InHg2AgTe4 (I-4, No. 82) was studied in r2SCAN+rVV10, where its net magnetic moment μ equals 0.00 μB per atom.
Experimentally, Cr4KO8 (I4/m) has a saturation moment per atom of 0.68 μB. hollandite Cr4KO8 was studied in r2SCAN meta-GGA, where its net magnetic moment μ equals 0.69 μB per atom.
Au3Nd3Sb4 (I-43d, No. 220) was studied in HSE06+D3 (remark: 4f moments left out), where its net magnetic moment μ equals 0.00 μB per atom.
Within HSE06 hybrid DFT, SrCoGe2O6 (C2/c) is found to have a net magnetic moment μ of 0.00 μB per atom.
Al2CoF9 (P-3m1, No. 164) was studied in r2SCAN meta-GGA, where its net magnetic moment μ equals 0.00 μB per atom.
Within r2SCAN meta-GGA, Pd12Zr3Mg (P4/mmm, No. 123) is found to have a net magnetic moment μ of 0.00 μB per atom.
AgCuS (Cmcm) was studied in HSEsol, where its net magnetic moment μ equals 0.00 μB per atom.
Cr8CoMg3F48 (P-1, No. 2) was studied in r2SCAN+U+rVV10 (remark: the magnetic order is undecided), where its net magnetic moment μ equals 0.08 μB per atom.
Within DFT-LDA, RuTi3 (Immm, No. 71) is found to have a net magnetic moment μ of 0.00 μB per atom.
Ir17CoMg36 (P4/mmm, No. 123) was studied in r2SCAN meta-GGA, where its net magnetic moment μ equals 0.00 μB per atom.
Within HSE06 hybrid DFT, In2SbP (P-4m2, No. 115) is found to have a net magnetic moment μ of 0.00 μB per atom.
Within r2SCAN+rVV10, SnRb2O2S (Cmcm, No. 63) is found to have a net magnetic moment μ of 0.00 μB per atom.
Within r2SCAN+rVV10, MoSn7Ag32Se32 (Cm, No. 8) (remark: the magnetic order is undecided) is found to have a net magnetic moment μ of 0.03 μB per atom.
Nb3Hf2Si4 (P41212, No. 92) was studied in r2SCAN meta-GGA, where its net magnetic moment μ equals 0.00 μB per atom.
GaPd48P15 (Cm, No. 8) was studied in r2SCAN meta-GGA, where its net magnetic moment μ equals 0.00 μB per atom.
Y5S6 (C2/m) was studied in r2SCAN meta-GGA, where its net magnetic moment μ equals 0.00 μB per atom.